We ran r²SCAN on a (112) slab of LaPt2ZnSi [P4/nmm, #129] (Si termination above Pt) and found that its out-of-plane displacement of outer silicon atoms (positive away from the slab centre) is -0.06 Å.

When a (101) slab of rutile TiO2 [P4_2/mnm, #136] (O termination above Ti) is calculated with r²SCAN, the out-of-plane displacement of outer oxygen atoms (positive away from the slab centre) is -0.04 Å.

When a (20-1) slab of C16H36Ag2N4O5 [C2, #5] (H termination above H and CH5N) is calculated with r²SCAN+rVV10, the out-of-plane displacement of outer hydrogen atoms (positive away from the slab centre) is 0.14 Å.

When the (100) surface of CsCl-type RuSi [Pm-3m] (ending in half a plane of Si over Ru) is calculated with r²SCAN, the out-of-plane displacement of outer silicon atoms (positive away from the slab centre) is -0.33 Å.